Relaxed structures from a DFT study of Si on Ga's site next to a vacancy of Ga in InGaZnO4 (P2/m)

They can include metastable forms and reference structures, such as a clean host or a free molecule. Learned potentials proposed many of the starting structures, and made any amorphous part.

A periodic cell (Ga22In24O96SiZn24, charge -2), relaxed in HSE06:
167
Lattice="-6.6269 -7.6318 8.5523 -6.6422 7.5823 -8.6074 -3.3892 -9.5682 -8.6349" pbc="T T T"
Zn -10.011 -1.949 -17.111
O -9.964 -2.216 -15.132
Ga -8.363 -2.933 -14.76
O -13.305 -5.796 -12.844
O -6.707 -5.774 -12.814
O -8.366 -2.92 -12.813
O -10.001 -5.761 -12.71
O -11.657 -2.926 -12.673
O -8.352 2.824 -12.687
O -10.051 -0.059 -12.597
In -11.664 -4.821 -11.68
In -8.363 -4.814 -11.722
In -6.7 -1.955 -11.715
In -10.003 -1.943 -11.706
In -8.395 0.875 -11.713
O -11.658 -6.733 -10.699
O -6.75 -3.851 -10.727
O -8.366 -6.699 -10.559
O -5.15 -6.694 -10.645
O -8.317 -1.048 -10.635
O -9.993 -3.863 -10.548
Zn -6.685 -3.847 -8.764
Zn -11.677 -6.75 -8.698
Zn -8.339 -1.013 -8.682
Ga -6.717 -9.57 -8.618
O -13.335 -7.788 -8.554
Ga -8.339 -6.727 -8.615
O -4.973 -4.672 -8.621
Ga -10.02 -3.877 -8.615
Ga -5.039 -1.005 -8.597
Ga -6.697 1.856 -8.611
Ga -14.996 -6.746 -8.537
Zn -4.995 -6.629 -8.525
O -6.741 -7.697 -8.418
O -8.378 -4.825 -8.363
O -10.059 -1.997 -8.361
O -6.721 3.73 -8.402
O -9.943 -7.656 -8.339
O -11.628 -4.792 -8.319
O -8.289 0.924 -8.271
O -6.631 -1.94 -8.23
O -14.833 -6.672 -6.676
O -13.375 -9.654 -6.498
O -6.723 -9.568 -6.465
O -8.393 -6.752 -6.456
O -8.361 4.689 -6.454
O -11.593 -6.711 -6.388
O -5.293 -6.227 -6.425
O -10.043 -3.912 -6.442
O -11.707 -1.012 -6.432
O -5.045 -0.977 -6.415
O -6.703 1.852 -6.44
O -9.948 -9.546 -6.349
O -13.276 -3.842 -6.341
O -8.257 -0.967 -6.306
O -9.939 1.875 -6.326
O -4.89 4.734 -6.331
Ga -8.318 -10.508 -6.189
Ga -9.99 -7.664 -6.182
Ga -11.672 -4.833 -6.177
O -3.698 -3.963 -6.237
O -6.454 -3.824 -6.239
Zn -11.672 -10.556 -6.125
Zn -5.009 -10.493 -6.052
Zn -13.369 -7.708 -6.114
Zn -6.624 -7.618 -6.058
Zn -8.311 -4.827 -6.089
Zn -9.999 -1.962 -6.077
Ga -6.627 -1.91 -6.126
Ga -8.303 0.928 -6.133
Zn -6.638 3.81 -6.066
Zn -3.377 -1.968 -6.042
Zn -4.994 0.956 -6.038
Si -5.096 -4.739 -5.869
O -8.312 -10.511 -4.255
O -10.004 -7.653 -4.229
O -11.659 -4.844 -4.23
O -5.081 -4.791 -4.194
O -13.297 -1.966 -4.206
O -6.655 -1.949 -4.185
O -8.296 0.934 -4.198
O -11.65 -10.536 -4.139
O -13.291 -7.671 -4.119
O -6.653 -7.647 -4.069
O -8.288 -4.781 -4.098
O -9.968 -1.944 -4.095
O -4.969 0.96 -4.057
O -9.988 -13.437 -4.034
O -3.32 -1.919 -4.049
O -11.633 0.95 -3.973
In -8.314 -12.426 -3.158
In -9.994 -9.556 -3.197
In -11.669 -12.45 -3.087
In -6.679 -9.567 -3.075
In -11.671 -6.73 -3.094
In -8.327 -6.714 -3.095
In -13.316 -3.883 -3.136
In -9.995 -3.867 -3.122
In -8.309 -0.986 -3.112
In -4.988 -0.966 -3.066
In -6.628 1.894 -3.058
In -5.002 -6.749 -2.997
In -6.695 -3.837 -2.995
In -3.329 -3.812 -3.023
In -11.633 -1.006 -3.031
In -1.668 -0.955 -3.003
In -9.939 1.881 -3.028
In -3.312 1.899 -3.04
O -6.703 -11.475 -2.08
O -9.944 -11.41 -2.117
O -8.379 -8.633 -2.096
O -10.006 -5.782 -2.109
O -11.658 -2.972 -2.116
O -5.028 -2.889 -2.061
O -6.665 -0.041 -2.078
O -8.208 -14.212 -1.951
O -11.642 -8.648 -1.979
O -13.334 -5.787 -1.999
O -6.665 -5.756 -1.955
O -3.395 -5.677 -2.025
O -8.336 -2.891 -1.96
O -9.903 -0.061 -2.001
O -5.067 -8.658 -1.887
O -1.675 -2.889 -1.93
O -3.367 -0.009 -1.934
O -9.952 -15.215 -0.24
Ga -10.032 -11.442 -0.238
Zn -6.721 -11.468 -0.088
Zn -8.337 -8.621 -0.107
Zn -9.967 -5.779 -0.116
Zn -3.361 -5.736 -0.051
Zn -11.614 -2.923 -0.121
Zn -4.996 -2.883 -0.06
Zn -6.627 -0.02 -0.094
Ga -5.045 -8.614 0.029
Ga -6.679 -5.774 0.014
Ga -8.31 -2.918 -0.005
Ga -1.693 -2.861 0.027
Ga -9.927 -0.068 -0.046
O -11.707 -6.753 0.14
O -6.702 -3.891 0.149
O -1.775 -1.006 0.137
O -8.483 -12.328 0.193
O -10.057 -9.618 0.227
O -5.07 -6.733 0.176
O -11.479 -1.014 0.155
O -8.312 -1.042 0.195
O -6.646 -9.531 0.333
O -8.275 -6.697 0.265
O -9.899 -3.853 0.276
O -3.298 -3.799 0.325
O -4.932 -0.944 0.332
O -6.706 -5.783 2.144
O -8.309 -2.943 2.142
O -9.885 -5.736 2.248
O -8.284 -8.585 2.27
O -4.933 -2.845 2.289
Ga -9.921 -3.851 2.443
Zn -8.438 -12.474 2.478
Ga -6.66 -9.553 2.466
Ga -8.289 -6.71 2.538
Ga -3.305 -3.813 2.468
Zn -6.632 -3.865 2.637
Zn -5.016 -6.675 2.667
O -8.296 -6.705 4.445
In -6.591 -5.702 5.904
O -6.658 -7.73 6.582

A periodic cell (Ga22In24O96SiZn24, charge +1, net moment 1 μB), relaxed in HSE06:
167
Lattice="-6.6269 -7.6318 8.5523 -6.6422 7.5823 -8.6074 -3.3892 -9.5682 -8.6349" pbc="T T T"
O -9.887 -1.796 -14.816
Ga -8.319 -2.913 -14.694
O -13.297 -5.793 -12.882
O -6.715 -5.78 -12.798
O -8.353 -2.928 -12.761
O -9.999 -5.774 -12.682
O -11.643 -2.929 -12.707
O -8.287 2.794 -12.655
In -11.674 -4.854 -11.682
In -8.343 -4.846 -11.634
In -9.999 -2.06 -11.622
In -6.682 -1.976 -11.554
In -8.311 0.899 -11.636
O -11.707 -6.775 -10.689
O -8.422 -0.993 -10.673
O -8.371 -6.77 -10.573
O -6.733 -3.889 -10.62
O -10.035 -3.917 -10.541
Zn -11.687 -6.75 -8.703
Zn -8.343 -1.006 -8.662
Ga -13.386 -9.592 -8.617
Ga -6.705 -9.569 -8.618
Ga -8.357 -6.744 -8.628
Ga -10.025 -3.92 -8.582
Ga -5.03 -1.02 -8.583
Ga -6.67 1.853 -8.586
Ga -8.292 4.732 -8.565
Zn -4.977 -6.719 -8.543
O -8.44 -4.897 -8.455
O -4.92 -4.795 -8.497
Zn -6.645 -3.881 -8.478
O -6.632 -1.877 -8.454
Ga -11.679 -1.079 -8.55
O -13.449 -7.686 -8.364
O -6.753 -7.699 -8.423
O -10.055 -2.028 -8.395
O -6.698 3.738 -8.396
O -9.971 -7.654 -8.293
O -11.656 -4.818 -8.313
O -8.295 0.958 -8.346
O -13.361 -9.635 -6.481
O -6.752 -9.607 -6.485
O -11.713 -1.039 -6.481
O -6.715 1.853 -6.451
O -8.338 4.714 -6.469
O -9.959 -9.56 -6.367
O -4.761 -7.179 -6.407
O -8.36 -6.76 -6.415
O -13.32 -3.909 -6.351
O -10.082 -3.92 -6.448
O -6.838 -3.694 -6.45
O -5.116 -1.015 -6.431
O -8.284 -0.921 -6.358
O -9.934 1.896 -6.381
O -15.273 -6.985 -6.261
O -11.637 -6.723 -6.348
O -4.927 4.784 -6.289
Ga -8.343 -10.524 -6.22
Ga -9.981 -7.662 -6.188
Ga -11.671 -4.841 -6.164
Zn -11.666 -10.551 -6.062
Zn -5.037 -10.478 -6.089
Zn -13.353 -7.724 -6.067
Zn -6.623 -7.649 -6.068
Zn -8.315 -4.807 -6.065
Zn -9.969 -1.978 -6.089
Ga -6.71 -1.951 -6.084
Ga -8.312 0.935 -6.146
Zn -5.005 0.929 -6.056
Zn -3.418 -1.881 -6.034
Zn -6.636 3.787 -6.026
O -3.599 -3.997 -5.91
Si -3.387 -7.755 -5.838
O -4.322 -4.477 -4.934
O -8.324 -10.508 -4.276
O -13.289 -1.989 -4.252
O -9.989 -7.661 -4.238
O -3.435 -7.697 -4.16
O -11.647 -4.833 -4.215
O -8.308 0.926 -4.201
O -10.02 -13.394 -4.121
O -11.663 -10.542 -4.086
O -13.295 -7.698 -4.076
O -9.947 -1.923 -4.096
O -6.684 -1.934 -4.133
O -3.303 -1.897 -4.05
O -11.608 0.937 -4.082
O -4.96 0.93 -4.069
O -6.604 -7.625 -4.045
O -8.283 -4.772 -4.048
In -8.329 -12.424 -3.255
In -9.991 -9.565 -3.184
In -6.695 -9.603 -3.104
In -11.637 -6.735 -3.095
In -8.336 -6.714 -3.114
In -13.262 -3.868 -3.109
In -10.003 -3.852 -3.102
In -11.622 -0.998 -3.121
In -4.993 -0.97 -3.063
In -9.941 1.875 -3.117
In -6.63 1.876 -3.061
In -11.693 -12.46 -3.049
In -6.791 -3.759 -2.954
In -3.226 -3.76 -2.975
In -8.341 -0.948 -3.043
In -3.315 1.882 -3.042
In -5.045 -6.849 -2.847
O -3.44 -5.719 -2.152
O -11.717 -14.383 -2.116
O -8.273 -14.249 -2.079
O -9.908 -11.458 -2.095
O -6.736 -11.511 -2.096
O -8.353 -8.639 -2.102
O -9.994 -5.769 -2.1
O -5.015 -2.983 -2.138
O -11.646 -2.902 -2.094
O -6.665 -0.044 -2.056
O -11.567 -8.628 -1.979
O -13.288 -5.77 -1.981
O -6.628 -5.698 -2.003
O -5.029 -8.723 -1.903
O -8.391 -2.846 -1.915
O -1.624 -2.837 -1.916
O -9.989 -0.001 -1.932
O -3.316 -0.044 -1.93
Ga -8.377 -14.345 -0.201
Ga -10.034 -11.534 -0.247
O -9.894 -15.29 -0.096
Zn -6.72 -11.508 -0.109
Zn -8.354 -8.648 -0.112
Zn -9.978 -5.757 -0.11
Zn -3.355 -5.729 -0.079
Zn -11.626 -2.888 -0.101
Zn -5 -2.887 -0.096
Zn -6.65 -0.02 -0.069
Ga -6.679 -5.754 0.004
Ga -8.354 -2.877 0.038
O -5.067 -6.753 0.068
O -6.724 -3.864 0.122
O -11.682 -6.759 0.169
O -8.269 -6.699 0.24
O -8.378 -0.992 0.191
O -8.483 -12.505 0.329
O -10.046 -9.725 0.295
O -6.656 -9.579 0.319
O -9.941 -3.824 0.304
O -3.274 -3.782 0.254
O -11.596 -0.956 0.342
O -4.928 -0.957 0.28
O -1.68 -0.962 0.256
O -6.685 -5.776 2.084
O -8.339 -2.916 2.126
O -8.289 -8.581 2.241
O -9.896 -5.724 2.23
O -4.924 -2.853 2.252
Ga -6.68 -9.585 2.427
Ga -8.293 -6.695 2.445
Ga -3.295 -3.8 2.433
Zn -8.35 -12.588 2.504
Ga -9.948 -3.84 2.462
Zn -4.996 -6.689 2.567
Zn -6.646 -3.844 2.552
O -8.28 -6.682 4.369
In -8.283 -8.57 5.458
In -6.636 -5.714 5.595
O -6.646 -7.689 6.46
Zn -6.615 -7.624 8.435

A periodic cell (Ga22In24O96SiZn24), relaxed in HSE06:
167
Lattice="-6.6269 -7.6318 8.5523 -6.6422 7.5823 -8.6074 -3.3892 -9.5682 -8.6349" pbc="T T T"
O -9.879 -1.803 -14.837
O -13.295 -5.786 -12.879
O -6.711 -5.776 -12.793
O -8.357 -2.921 -12.766
O -10.047 -0.119 -12.797
O -10 -5.766 -12.685
O -11.643 -2.915 -12.704
O -8.218 2.764 -12.626
In -11.679 -4.844 -11.681
In -8.35 -4.84 -11.638
In -10.001 -2.039 -11.617
In -8.286 0.905 -11.603
In -6.674 -1.97 -11.549
O -11.705 -6.771 -10.695
O -8.412 -0.995 -10.669
O -8.373 -6.766 -10.576
O -6.75 -3.881 -10.627
O -10.046 -3.904 -10.546
Zn -11.697 -6.747 -8.708
Zn -8.346 -0.998 -8.656
Ga -13.379 -9.593 -8.624
Ga -6.708 -9.568 -8.609
Ga -8.373 -6.744 -8.63
O -4.964 -4.806 -8.589
Ga -10.05 -3.914 -8.583
Ga -11.683 -1.057 -8.579
Ga -5.016 -1.02 -8.57
Ga -6.65 1.854 -8.572
Ga -8.294 4.728 -8.577
Zn -4.984 -6.726 -8.543
O -8.469 -4.897 -8.47
Zn -6.67 -3.873 -8.485
O -6.629 -1.863 -8.476
O -13.45 -7.69 -8.374
O -6.766 -7.694 -8.414
O -10.066 -2.018 -8.415
O -6.691 3.743 -8.389
O -9.986 -7.657 -8.297
O -11.678 -4.819 -8.323
O -8.281 0.969 -8.335
O -13.353 -9.626 -6.482
O -6.75 -9.609 -6.489
O -10.115 -3.913 -6.463
O -6.91 -3.666 -6.488
O -11.72 -1.051 -6.476
O -8.329 4.72 -6.46
O -9.965 -9.557 -6.363
O -4.762 -7.2 -6.421
O -8.376 -6.759 -6.434
O -13.358 -3.904 -6.361
O -5.103 -1.029 -6.445
O -8.293 -0.912 -6.372
O -9.926 1.901 -6.364
O -6.698 1.851 -6.443
O -15.275 -6.975 -6.3
O -11.647 -6.715 -6.344
O -4.912 4.782 -6.293
Ga -8.344 -10.523 -6.212
Ga -9.994 -7.658 -6.184
Ga -11.71 -4.83 -6.159
Ga -14.935 -10.544 -6.144
Zn -5.034 -10.476 -6.086
Zn -13.37 -7.704 -6.064
Zn -6.633 -7.644 -6.084
Zn -8.349 -4.809 -6.079
Zn -9.976 -1.974 -6.095
Ga -6.709 -1.938 -6.104
Ga -8.307 0.943 -6.147
Zn -4.983 0.908 -6.056
Zn -11.667 -10.554 -6.05
Zn -3.458 -2.04 -6.002
Zn -6.628 3.789 -6.031
Si -3.376 -7.758 -5.866
O -3.715 -4.054 -5.837
O -4.438 -4.485 -4.63
O -8.316 -10.495 -4.269
O -9.979 -7.656 -4.237
O -11.631 -4.823 -4.213
O -13.281 -1.988 -4.246
O -6.671 -1.902 -4.162
O -8.301 0.925 -4.2
O -10.019 -13.389 -4.114
O -11.658 -10.542 -4.075
O -13.283 -7.701 -4.071
O -6.609 -7.619 -4.07
O -8.273 -4.78 -4.07
O -9.931 -1.925 -4.099
O -11.602 0.938 -4.091
O -4.956 0.938 -4.069
O -3.29 -1.843 -4.034
In -8.327 -12.417 -3.249
In -9.982 -9.56 -3.176
In -6.682 -9.578 -3.086
In -11.621 -6.73 -3.099
In -8.314 -6.704 -3.101
In -13.249 -3.867 -3.094
In -9.97 -3.849 -3.098
In -6.7 -3.771 -3.086
In -11.613 -1 -3.136
In -4.977 -0.964 -3.051
In -9.939 1.876 -3.121
In -6.628 1.879 -3.068
In -11.689 -12.459 -3.018
In -5.003 -6.774 -2.983
In -3.241 -3.782 -3.045
In -8.322 -0.958 -3.04
In -3.312 1.883 -3.045
O -11.714 -14.396 -2.121
O -8.268 -14.248 -2.071
O -9.904 -11.452 -2.09
O -6.735 -11.498 -2.09
O -8.348 -8.628 -2.095
O -9.977 -5.764 -2.102
O -3.402 -5.748 -2.112
O -11.624 -2.899 -2.093
O -5.014 -2.945 -2.116
O -6.657 -0.034 -2.056
O -11.553 -8.62 -1.974
O -13.247 -5.775 -1.958
O -6.585 -5.683 -2.03
O -5.019 -8.648 -1.934
O -8.324 -2.872 -1.949
O -1.633 -2.852 -1.918
O -9.98 -0.005 -1.94
O -3.311 -0.024 -1.911
Ga -8.384 -14.341 -0.182
Ga -10.061 -11.545 -0.234
O -9.9 -15.295 -0.106
Zn -6.751 -11.507 -0.088
Zn -8.36 -8.654 -0.089
Zn -9.961 -5.757 -0.11
Zn -3.35 -5.725 -0.088
Zn -11.613 -2.889 -0.101
Zn -4.998 -2.886 -0.112
Zn -6.65 -0.024 -0.069
Ga -6.667 -5.752 -0.016
Ga -8.331 -2.887 0.004
O -5.062 -6.739 0.132
O -11.661 -6.757 0.185
O -8.253 -6.698 0.214
O -6.711 -3.872 0.159
O -8.376 -1.002 0.171
O -8.513 -12.502 0.329
O -10.05 -9.74 0.291
O -6.646 -9.57 0.292
O -9.922 -3.822 0.287
O -3.274 -3.777 0.286
O -11.586 -0.958 0.34
O -4.932 -0.955 0.293
O -1.679 -0.965 0.253
O -6.701 -5.784 2.101
O -8.336 -2.909 2.127
O -8.308 -8.603 2.225
O -9.882 -5.723 2.229
O -4.925 -2.848 2.273
Ga -6.691 -9.588 2.428
Ga -3.292 -3.794 2.429
Ga -8.293 -6.721 2.457
Zn -4.999 -6.692 2.542
Zn -6.649 -3.851 2.549
Ga -9.931 -3.841 2.467
Zn -8.519 -12.521 2.563
O -8.275 -6.689 4.377
In -8.278 -8.575 5.476
In -6.629 -5.715 5.59
O -6.632 -7.692 6.461
Zn -6.61 -7.63 8.436

A periodic cell (Ga22In24O96SiZn24, charge -1, net moment 1 μB), relaxed in HSE06:
167
Lattice="-6.6269 -7.6318 8.5523 -6.6422 7.5823 -8.6074 -3.3892 -9.5682 -8.6349" pbc="T T T"
O -9.881 -1.801 -14.837
O -13.296 -5.786 -12.879
O -6.715 -5.777 -12.79
O -8.359 -2.921 -12.764
O -10.049 -0.12 -12.797
O -10.002 -5.768 -12.684
O -11.644 -2.917 -12.705
O -8.214 2.76 -12.63
In -11.681 -4.846 -11.682
In -8.353 -4.841 -11.638
In -10.005 -2.037 -11.617
In -8.292 0.904 -11.604
In -6.677 -1.97 -11.54
O -11.709 -6.772 -10.696
O -8.418 -0.996 -10.667
O -8.375 -6.769 -10.574
O -6.753 -3.885 -10.627
O -10.048 -3.905 -10.547
Zn -11.7 -6.75 -8.71
Zn -8.348 -0.999 -8.652
Ga -13.383 -9.593 -8.624
Ga -6.709 -9.568 -8.608
Ga -8.374 -6.746 -8.628
O -4.968 -4.81 -8.593
Ga -10.05 -3.916 -8.584
Ga -11.683 -1.059 -8.578
Ga -5.02 -1.022 -8.571
Ga -6.654 1.853 -8.572
Ga -8.297 4.728 -8.581
Zn -4.985 -6.729 -8.546
O -8.469 -4.899 -8.473
Zn -6.673 -3.872 -8.489
O -6.631 -1.867 -8.5
O -13.453 -7.691 -8.373
O -6.765 -7.694 -8.414
O -10.066 -2.022 -8.414
O -6.693 3.743 -8.389
O -9.989 -7.658 -8.297
O -11.678 -4.822 -8.326
O -8.285 0.967 -8.331
O -13.357 -9.626 -6.48
O -6.751 -9.608 -6.488
O -10.113 -3.917 -6.466
O -6.914 -3.665 -6.496
O -11.719 -1.056 -6.474
O -8.328 4.722 -6.458
O -9.968 -9.558 -6.364
O -4.763 -7.199 -6.424
O -8.377 -6.76 -6.439
O -13.352 -3.907 -6.366
O -5.108 -1.034 -6.45
O -8.29 -0.917 -6.375
O -9.925 1.9 -6.36
O -6.7 1.851 -6.441
O -15.276 -6.975 -6.301
O -11.65 -6.718 -6.345
O -4.916 4.783 -6.29
Ga -8.346 -10.523 -6.212
Ga -9.996 -7.66 -6.184
Ga -11.707 -4.833 -6.158
Ga -14.939 -10.543 -6.141
Zn -5.034 -10.476 -6.087
Zn -13.373 -7.704 -6.062
Zn -6.634 -7.644 -6.08
Zn -8.348 -4.811 -6.074
Zn -9.976 -1.977 -6.094
Ga -6.709 -1.942 -6.087
Ga -8.308 0.94 -6.148
Zn -4.989 0.904 -6.055
Zn -11.67 -10.553 -6.046
Zn -3.448 -2.028 -6.009
Zn -6.631 3.788 -6.03
Si -3.377 -7.755 -5.865
O -3.666 -4.031 -5.885
O -4.408 -4.466 -4.688
O -8.32 -10.496 -4.269
O -9.984 -7.659 -4.239
O -11.635 -4.825 -4.214
O -13.282 -1.992 -4.246
O -6.675 -1.904 -4.156
O -8.301 0.921 -4.201
O -10.024 -13.388 -4.117
O -11.663 -10.543 -4.072
O -13.288 -7.704 -4.071
O -6.617 -7.624 -4.072
O -8.284 -4.786 -4.071
O -9.933 -1.927 -4.1
O -11.604 0.935 -4.096
O -4.961 0.934 -4.068
O -3.294 -1.837 -4.038
In -8.33 -12.418 -3.25
In -9.986 -9.563 -3.172
In -6.685 -9.579 -3.086
In -11.626 -6.731 -3.1
In -8.322 -6.708 -3.096
In -13.253 -3.868 -3.089
In -9.975 -3.852 -3.096
In -6.703 -3.785 -3.074
In -3.249 -3.786 -3.062
In -11.616 -1.001 -3.139
In -9.941 1.873 -3.126
In -6.631 1.876 -3.067
In -11.691 -12.461 -3.016
In -5.018 -6.768 -2.976
In -8.325 -0.962 -3.036
In -4.98 -0.967 -3.045
In -3.315 1.88 -3.048
O -11.716 -14.4 -2.122
O -8.272 -14.252 -2.076
O -9.908 -11.457 -2.086
O -6.737 -11.5 -2.091
O -8.354 -8.634 -2.09
O -9.987 -5.767 -2.095
O -3.404 -5.745 -2.112
O -11.628 -2.899 -2.09
O -5.011 -2.947 -2.112
O -6.661 -0.034 -2.051
O -11.555 -8.618 -1.977
O -13.252 -5.777 -1.956
O -6.617 -5.702 -2.001
O -5.022 -8.648 -1.932
O -8.328 -2.875 -1.944
O -1.639 -2.854 -1.92
O -9.985 -0.006 -1.939
O -3.311 -0.023 -1.909
Ga -8.385 -14.341 -0.187
Ga -10.063 -11.547 -0.225
O -9.9 -15.296 -0.105
Zn -6.75 -11.508 -0.091
Zn -8.363 -8.657 -0.089
Zn -9.968 -5.758 -0.106
Zn -3.353 -5.724 -0.089
Zn -11.616 -2.89 -0.1
Zn -4.999 -2.888 -0.111
Zn -6.654 -0.027 -0.066
Ga -6.676 -5.756 -0.004
Ga -8.334 -2.888 0.008
O -5.062 -6.742 0.144
O -11.667 -6.759 0.188
O -8.267 -6.704 0.244
O -6.714 -3.87 0.172
O -8.381 -1.002 0.176
O -8.509 -12.504 0.321
O -10.053 -9.738 0.283
O -6.648 -9.571 0.292
O -9.927 -3.823 0.293
O -3.274 -3.778 0.295
O -11.589 -0.958 0.343
O -4.932 -0.954 0.296
O -1.679 -0.965 0.254
O -6.702 -5.784 2.106
O -8.342 -2.908 2.133
O -8.306 -8.608 2.228
O -9.892 -5.723 2.237
O -4.925 -2.847 2.276
Ga -6.691 -9.591 2.429
Ga -8.299 -6.723 2.449
Ga -3.292 -3.794 2.428
Zn -4.998 -6.694 2.536
Ga -9.936 -3.841 2.469
Zn -6.65 -3.849 2.545
Zn -8.497 -12.521 2.557
O -8.278 -6.69 4.373
In -8.281 -8.577 5.475
In -6.633 -5.717 5.58
O -6.635 -7.692 6.46
Zn -6.612 -7.631 8.433

A periodic cell (Ga22In24O96SiZn24, net moment 2 μB), relaxed in HSE06:
167
Lattice="-6.6269 -7.6318 8.5523 -6.6422 7.5823 -8.6074 -3.3892 -9.5682 -8.6349" pbc="T T T"
O -9.852 -1.809 -14.823
O -13.297 -5.779 -12.873
O -10.026 -0.115 -12.798
O -9.984 -5.774 -12.674
O -6.694 -5.741 -12.738
O -11.611 -2.907 -12.697
O -8.321 -2.934 -12.732
O -8.327 2.78 -12.691
In -11.668 -4.846 -11.7
In -8.346 -4.843 -11.628
In -10.009 -2.005 -11.597
In -6.68 -1.946 -11.607
In -8.314 0.91 -11.631
O -11.708 -6.778 -10.711
O -8.38 -1.007 -10.661
O -8.36 -6.751 -10.551
O -10.007 -3.899 -10.542
O -6.699 -3.875 -10.532
Zn -11.677 -6.761 -8.728
Zn -8.366 -0.982 -8.661
Ga -6.698 -9.578 -8.607
Ga -8.349 -6.754 -8.605
Ga -10.025 -3.902 -8.59
Zn -6.671 -3.837 -8.557
Ga -5.027 -0.964 -8.615
Ga -6.667 1.881 -8.603
Zn -4.946 -6.746 -8.538
O -13.412 -7.737 -8.386
O -6.737 -7.702 -8.411
O -8.411 -4.876 -8.438
O -4.971 -4.794 -8.447
O -10.066 -2.007 -8.431
O -6.64 -1.876 -8.427
O -6.702 3.758 -8.408
O -9.967 -7.66 -8.301
O -11.625 -4.832 -8.337
O -8.266 0.962 -8.305
O -6.841 -3.656 -6.563
O -13.336 -9.644 -6.459
O -6.736 -9.614 -6.46
O -8.363 -6.76 -6.454
O -10.064 -3.912 -6.482
O -11.711 -1.069 -6.479
O -5.093 -0.992 -6.465
O -9.965 -9.562 -6.355
O -4.734 -7.206 -6.431
O -11.626 -6.718 -6.351
O -13.292 -3.903 -6.388
O -8.281 -0.927 -6.381
O -6.692 1.867 -6.436
O -8.315 4.729 -6.442
O -15.254 -6.974 -6.315
O -9.911 1.902 -6.342
O -4.912 4.785 -6.265
Ga -8.337 -10.517 -6.175
Ga -9.985 -7.671 -6.169
Ga -11.666 -4.833 -6.177
Ga -8.294 0.944 -6.155
Ga -14.92 -10.547 -6.141
Zn -5.015 -10.478 -6.081
Zn -13.36 -7.707 -6.108
Zn -6.607 -7.652 -6.068
Zn -8.314 -4.814 -6.077
Zn -9.981 -1.969 -6.092
Zn -3.409 -1.962 -6.081
Ga -6.683 -1.895 -6.083
Zn -11.652 -10.557 -6.024
Zn -4.991 0.942 -6.034
Zn -6.631 3.797 -6.027
Si -3.346 -7.758 -5.861
O -13.305 -2.006 -4.263
O -8.343 -10.51 -4.23
O -9.992 -7.681 -4.227
O -11.649 -4.815 -4.234
O -6.668 -1.934 -4.179
O -8.281 0.898 -4.21
O -10.003 -13.384 -4.094
O -13.308 -7.677 -4.111
O -6.644 -7.64 -4.084
O -8.3 -4.785 -4.109
O -9.931 -1.939 -4.108
O -3.349 -1.926 -4.095
O -11.605 0.901 -4.121
O -11.654 -10.558 -4.032
O -5.041 -4.817 -4.02
O -4.953 0.935 -4.045
In -8.325 -12.416 -3.17
In -11.626 -1.02 -3.155
In -9.928 1.85 -3.178
In -9.984 -9.58 -3.073
In -6.67 -9.559 -3.101
In -11.64 -6.713 -3.142
In -8.33 -6.712 -3.106
In -13.31 -3.872 -3.13
In -9.976 -3.855 -3.105
In -6.646 -3.855 -3.057
In -3.386 -3.858 -3.102
In -1.69 -0.991 -3.11
In -6.628 1.871 -3.056
In -11.63 -12.463 -2.995
In -5.05 -6.667 -3.018
In -8.312 -0.995 -3.043
In -4.985 -0.976 -3.037
In -3.305 1.883 -3.021
O -11.695 -14.388 -2.089
O -8.256 -14.321 -2.128
O -6.691 -11.478 -2.11
O -8.339 -8.622 -2.097
O -10.002 -5.767 -2.114
O -11.652 -2.917 -2.118
O -6.669 -0.038 -2.055
O -9.922 -11.477 -1.962
O -11.638 -8.59 -2.008
O -13.28 -5.76 -1.995
O -3.341 -5.789 -2.039
O -8.313 -2.906 -1.961
O -5.014 -2.856 -2.029
O -1.698 -2.881 -1.953
O -9.978 -0.033 -1.964
O -5.016 -8.594 -1.945
O -6.732 -5.768 -1.904
O -3.304 -0.035 -1.921
Ga -8.334 -14.392 -0.247
O -9.87 -15.318 -0.115
Zn -6.697 -11.509 -0.113
Zn -8.341 -8.604 -0.107
Zn -9.978 -5.735 -0.126
Zn -3.349 -5.722 -0.065
Zn -11.614 -2.893 -0.131
Zn -4.994 -2.866 -0.063
Zn -6.642 -0.031 -0.066
Ga -9.979 -11.501 0.007
Ga -5.046 -8.618 0.007
Ga -6.699 -5.75 0.021
Ga -8.325 -2.898 -0.009
Ga -1.67 -2.857 -0.01
Ga -9.973 -0.056 -0.021
O -10.064 -9.563 0.106
O -8.354 -12.587 0.165
O -11.688 -6.72 0.156
O -5.072 -6.727 0.202
O -6.714 -3.861 0.204
O -8.365 -1.019 0.162
O -1.675 -0.972 0.246
O -6.647 -9.559 0.28
O -8.304 -6.674 0.317
O -9.926 -3.811 0.287
O -3.269 -3.777 0.329
O -11.574 -0.968 0.335
O -4.922 -0.925 0.323
O -9.878 -11.417 1.933
O -6.706 -5.763 2.141
O -8.281 -8.575 2.243
O -8.344 -2.902 2.159
O -9.91 -5.688 2.282
O -4.92 -2.835 2.275
Ga -6.686 -9.591 2.408
Ga -8.307 -6.693 2.449
Ga -3.282 -3.783 2.436
Zn -8.421 -12.522 2.479
Zn -4.999 -6.697 2.509
Ga -9.932 -3.819 2.5
Zn -6.64 -3.83 2.559
O -8.301 -6.694 4.388
In -6.628 -5.746 5.559
O -6.658 -7.721 6.436
Zn -6.602 -7.651 8.406
